Calculations on polar orthorhombic (Pca21) ZrO2 with Dy on 6.25% of the cation sites and compensating vacancies on 1.56% of the O sites (stress-free, one quasi-random Zr30Dy2O63 cell, single domain, axis 1 the long one and 3 along the polarization as counted from fluorite) with DFT-HSE06 (remark: not checked against measurements) yield an elastic constant C11 of 333 GPa, an elastic constant C22 of 386 GPa, an elastic constant C33 of 385 GPa, an elastic constant C23 of 128 GPa, an elastic constant C13 of 101 GPa and an elastic constant C12 of 132 GPa.